{"compound": "SrHf(BO3)2", "space_group": "#148", "method": "r2SCAN", "clamped-ion permittivity ε∞ computed with the r2SCAN functional": 3.13}
{"compound": "Ba7Mn2O9", "space_group": "#2", "method": "r²SCAN+U", "magnetization M [μB/atom]": 0.0}